DFT results

ωB97X-D3(BJ) run on gaseous Mn(NH2)(CO)3, name: amidotricarbonylmanganese finished: largest C-Mn-N angle = 133 degrees